4H-carborundum, (Ti<sub>Si</sub> + v<sub>C</sub>) complex, on the hexagonal site of C and the quasi-cubic site of Si, net spin 0 μB at charge 0 and 1 μB at charge -1; HSE06 + one-dimensional multiphonon theory (remark: the spin is unsure; a lower electronic state was found; from an extrapolated curve; such values missed their lab check badly, and real capture can be far faster); σ<sub>n</sub> (direct multiphonon, 300 K, q = 0): 2.2e-19 cm²; σ<sub>n</sub> (direct multiphonon, 150 K, q = 0): 1.5e-19 cm²; σ<sub>n</sub> (direct multiphonon, 450 K, q = 0): 4.1e-19 cm²; nonradiative electron capture coefficient at 300 K, direct multiphonon emission, for a center initially in charge state 0: 4.3e-12 cm³/s; activation energy of the electron capture cross-section near 300 K, charge state 0: 0.03 eV
m-hafnium dioxide, Sn<sub>Hf</sub>, net spin 1 μB at charge -1 and 0 μB at charge -2; DD-r²SCAN + one-dimensional multiphonon theory with HSE06 coupling (remark: one charge is never the lowest (negative U); such values missed their lab check badly, and real capture can be far faster); σ<sub>n</sub> (direct multiphonon, 300 K, q = -1): 4.9e-17 cm²
diamond cubic Si (space group Fd-3m), Mn on Si's site, net spin 2 μB at charge +1 and 3 μB at charge 0; HISS + one-dimensional multiphonon theory with HSE06 coupling (remark: may be a broken-symmetry spin state; the carrier changes its orbital on the way; from an extrapolated curve; such values missed their lab check badly, and real capture can be far faster); hole-capture cross section of the 0 charge state at 300 K, direct multiphonon process: 1.7e-16 cm²
wurtzite gallium(III) nitride (space group P6<sub>3</sub>mc), Sr<sub>Ga</sub>, net spin 1 μB at charge 0 and 0 μB at charge -1; HISS + one-dimensional multiphonon theory with HSE06 coupling (remark: from an extrapolated curve; near or past the s-wave limit, so it only shows fast capture; such values missed their lab check badly, and real capture can be far faster); hole-capture cross section of the -1 charge state at 300 K, direct multiphonon process: 2.3e-14 cm²